Calculated properties

PBEsol on HSE06 geometries run on ordered Hf0.5Zr0.5O2 (Pc, monoclinic), tantalum-for-hafnium substitution next to a scandium-for-hafnium substitution (Ta_Hf–Sc_Hf), polar orthorhombic phase, Hf and Zr in alternate (001) planes, charge +1, spin 1/2, about C1 symmetry, nucleus: Ta with 7 O at 1.92 to 2.24 Å, part of the defect, 4.35 Å from the atom with the most spin (remark: transition-metal guests' couplings missed their lab check; the isotropic part lacks core polarization) finished: tantalum-181 axial hyperfine constant (A∥ − a)/2 = 1.06 MHz
DD-PBE0 on HSE06 geometries run on monoclinic hafnium(IV) oxide (P21/c, monoclinic), tantalum-for-hafnium substitution next to a calcium-for-hafnium substitution (Ta_Hf–Ca_Hf), charge state 0, total spin 1/2, approximate point group C1 (remark: this charge is never the stable one) finished: total calcium spin population = 0.01 electrons, total hafnium spin population = -0.03 electrons, total oxygen spin population = 1.01 electrons, total tantalum spin population = 0.00 electrons